Within rev-vdW-DF2, the band of the rock of GeH2 bonded to Ge and Si (mixed with the rock of GeH2 bonded to Ge; motion of the slab's own bonds; one mode per cell) at the reacting site after the step Ge2H6(g) → Ge2H5* + H* (at neighbouring atoms of two dimers in one row (bare Si and bare Si)) on clean 2×1-reconstructed Si(001) surface (2.4 nm² surface cell) (remark: the product may have lower forms; less sure, as it couples to atoms that were held) is found to have a harmonic wavenumber of 411 cm-1.
Within rev-vdW-DF2, the band of the antisymmetric Si-O stretch of O bonded to two Si (one mode per cell) at the reacting site after the step O-H* + SiPh(OMe)3 → O-SiPh(OMe)2* + MeOH on a-SiO2 terminated by OH at an areal density of 4.1 nm⁻² (1.5 nm² surface cell) (remark: such values missed their lab check in r2SCAN+rVV10; one small patch, and a learned potential made the glass; the product may have lower forms) is found to have a harmonic wavenumber of 981 cm-1.